Calculated properties

1. NbF2 adsorbate on NbSi2(10-12), Si-terminated: rev-vdW-DF2 (remark: the surface itself rearranges) shortest bond from adsorbate Nb to surface Si 2.53 Å, shortest bond from adsorbate Nb to surface Nb 3.06 Å, shortest bond from adsorbate F to surface Nb 2.21 Å, longest Nb-F bond length within the adsorbate 2.09 Å